C dangling bond (backed by three Si, a C adatom on the hollow site) near the interface of SiO2 on the polar faces of 4H-SiC (model 4), depth 0.4 Å from interface 1 into amorphous SiO2, 4H-SiC Si face (0001) | TASK (remark: one site in one model; shallow levels aren't counted) | stable charge state in the p-type limit (E_F at the top of the 4H-SiC valence band) 0.00 e | stable defect charge in the n-type limit (E_F = E_CBM) of 4H-SiC -1 e